Computed values

We ran r²SCAN+rVV10 on La<sub>3</sub>IrBiO in P2<sub>1</sub>/m, monoclinic and found that its number of electrons in occupied 5d states per La atom is 1.8, its centre of gravity of the occupied La 5d states with respect to the Fermi energy is -2.78 eV, its number of electrons in occupied 4f states per La atom is 0.2, its centre of gravity of the occupied La 4f states with respect to the Fermi energy is -2.45 eV, its number of electrons in occupied 5d states per Ir atom is 8.1 and its centre of gravity of the occupied Ir 5d states with respect to the Fermi energy is -2.51 eV.

When Li<sub>2</sub>SrCaBr<sub>6</sub> in R3, rhombohedral is calculated with r²SCAN+rVV10, the magnitude of the Ca quadrupole coupling constant is 0.482 MHz and the highest ν<sub>NQR</sub>(Ca) is 0.103 MHz.

Experimentally, Li2SnSe3·7H2O (P-1) has a density of 2.501 g/cm³ (triclinic, calculated from X-ray cell). We ran r²SCAN+rVV10 on Li<sub>2</sub>SnSe<sub>3</sub>·7H<sub>2</sub>O in P-1, triclinic and found that its energy above hull (E<sub>hull</sub>) is 0.0 meV/atom, its E<sub>coh</sub> is 3.56 eV atom⁻¹, its density is 2.57 g/cm3 and its heat of formation with spin-orbit effects included is -1.064 eV atom⁻¹.

We ran r2SCAN on Ti2Ni-type Hf<sub>2</sub>Pt and found that its average QTAIM atomic volume of Hf is 16.3 Å³ and its average QTAIM atomic volume of Pt is 27.7 Å³.

We ran r2SCAN on Tb<sub>4</sub>FeGa<sub>6</sub>Ge<sub>6</sub> in Im-3m, cubic and found that its highest spin magnetic moment μ<sub>spin</sub> in any atom-centred sphere with 4f moments left out is 2.37 Bohr magnetons.

When TiZnInGa in Pmmm, orthorhombic is calculated with r2SCAN, the average QTAIM atomic volume of Ti is 11.9 Å³, the average QTAIM atomic volume of Zn is 16.1 Å³, the average QTAIM atomic volume of In is 20.3 Å³ and the average QTAIM atomic volume of Ga is 18.6 Å³.

When ZrTi3C2Sb2 in P3m1 is calculated with r2SCAN, the density of states at the Fermi level with spin-orbit coupling is 0.64 per eV per atom.

When Cs2Hg2ThS5 in P2/c is calculated with r²SCAN+rVV10, the number of electrons in occupied 5p states per Cs atom is 6.0, the occupied Cs 5p band center relative to the valence band maximum is -7.50 eV, the number of electrons in occupied 5d states per Hg atom is 9.9, the occupied Hg 5d band center relative to the valence band maximum is -6.04 eV, the number of electrons in occupied 6d states per Th atom is 2.3 and the number of electrons in occupied 5f states per Th atom is 0.7.

We ran r2SCAN on YCu4Sn in F-43m and found that its absorption cross section per unit volume of a small sphere in water from 400 to 700 nm is 13 μm²/μm³ and its absorption cross section per unit volume of a small sphere in water from 700 to 1350 nm is 3.2 μm²/μm³.

We ran r²SCAN+U on CuMg(SO4)2 in P21/c and found that its magnitude of the Mg quadrupole coupling constant is 4.95 MHz, its highest ν<sub>NQR</sub>(Mg) is 1.35 MHz, its sulfur electric field gradient (V<sub>zz</sub>) is -1.84 ×10²¹ V/m², its η of the EFG at S is 0.71, its magnitude of the S quadrupole coupling constant is 3.08 MHz and its highest ν<sub>NQR</sub>(S) is 1.67 MHz.

When Y<sub>3</sub>UO<sub>7</sub> in Cmcm, orthorhombic is calculated with r²SCAN+U, the U local moment is 0.87 Bohr magnetons.

When Sr2Ni2Cu in R-3m is calculated with r²SCAN+rVV10 (remark: elastically unstable), the second-order elastic constant C<sub>11</sub> is 108 GPa, the second-order elastic constant C<sub>12</sub> is 41.8 GPa, the second-order elastic constant C<sub>13</sub> is 4.6 GPa, the second-order elastic constant C<sub>33</sub> is 48.8 GPa, the second-order elastic constant C<sub>44</sub> is -11.0 GPa and the second-order elastic constant C<sub>14</sub> is -2.5 GPa.